Calculated properties

Rb2SnSeS2 [C2/m]
functional: r²SCAN+rVV10
mean net atomic charge of Rb from Bader analysis: 0.83 e
mean net atomic charge of Sn from Bader analysis: 1.46 e
mean net atomic charge of Se from Bader analysis: -0.99 e
mean net atomic charge of S from Bader analysis: -1.06 e

TiFe2Pt9 [P4/mmm]
functional: r2SCAN
mean net atomic charge of Ti from Bader analysis: 1.70 e
mean net atomic charge of Fe from Bader analysis: 1.04 e
mean net atomic charge of Pt from Bader analysis: -0.42 e

Y5Rh2Pt2 [Cmce]
functional: r2SCAN
mean net atomic charge of Y from Bader analysis: 1.63 e
mean net atomic charge of Rh from Bader analysis: -1.94 e
mean net atomic charge of Pt from Bader analysis: -2.14 e

tantalum tetraiodide [P-1]
functional: r²SCAN+rVV10
mean net atomic charge of Ta from Bader analysis: 1.61 e
mean net atomic charge of I from Bader analysis: -0.40 e

Ca2AgAu4Ge3 [P-4m2]
functional: r2SCAN
mean net atomic charge of Ca from Bader analysis: 1.48 e
mean net atomic charge of Ag from Bader analysis: -0.02 e
mean net atomic charge of Au from Bader analysis: -0.81 e
mean net atomic charge of Ge from Bader analysis: 0.10 e

YPd2Ga2 [I4/mmm]
functional: r2SCAN
mean net atomic charge of Y from Bader analysis: 1.81 e
mean net atomic charge of Pd from Bader analysis: -1.17 e
mean net atomic charge of Ga from Bader analysis: 0.26 e

ZnF2 [Pa-3]
functional: r2SCAN
mean net atomic charge of Zn from Bader analysis: 1.53 e
mean net atomic charge of F from Bader analysis: -0.77 e

Sc2FeGa8 [P4/mmm]
functional: r2SCAN
mean net atomic charge of Sc from Bader analysis: 1.41 e
mean net atomic charge of Fe from Bader analysis: -0.27 e
mean net atomic charge of Ga from Bader analysis: -0.32 e

Ag4Al5 [Cm]
functional: r2SCAN
mean net atomic charge of Ag from Bader analysis: -0.71 e
mean net atomic charge of Al from Bader analysis: 0.57 e

V2CTe2 [R-3m]
functional: r²SCAN+rVV10
mean net atomic charge of V from Bader analysis: 1.32 e
mean net atomic charge of C from Bader analysis: -1.79 e
mean net atomic charge of Te from Bader analysis: -0.43 e

Y5RuZn4 [P4/mmm]
functional: r2SCAN
mean net atomic charge of Y from Bader analysis: 1.49 e
mean net atomic charge of Ru from Bader analysis: -1.89 e
mean net atomic charge of Zn from Bader analysis: -1.40 e

Ba2GaGe3 [Fmmm]
functional: r2SCAN
mean net atomic charge of Ba from Bader analysis: 1.20 e
mean net atomic charge of Ga from Bader analysis: -0.23 e
mean net atomic charge of Ge from Bader analysis: -0.72 e

PtRhSbO6 [P-31c]
functional: r2SCAN
mean net atomic charge of Pt from Bader analysis: 1.64 e
mean net atomic charge of Rh from Bader analysis: 1.51 e
mean net atomic charge of Sb from Bader analysis: 3.04 e
mean net atomic charge of O from Bader analysis: -1.03 e

β-iron tetraphosphide
functional: r2SCAN
mean net atomic charge of Fe from Bader analysis: 0.37 e
mean net atomic charge of P from Bader analysis: -0.09 e

ZrGeTeSe3 [Cmc21]
functional: r²SCAN+rVV10
mean net atomic charge of Zr from Bader analysis: 1.87 e
mean net atomic charge of Ge from Bader analysis: 0.36 e
mean net atomic charge of Te from Bader analysis: -0.39 e
mean net atomic charge of Se from Bader analysis: -0.61 e

Sr2Ta5O9 [P4/mmm]
functional: r2SCAN
mean net atomic charge of Sr from Bader analysis: 1.65 e
mean net atomic charge of Ta from Bader analysis: 1.81 e
mean net atomic charge of O from Bader analysis: -1.37 e